r2SCAN+rVV10 run on Hf(SO4)(TeO3) [P3] finished: magnetic moment = 0.0 μB per atom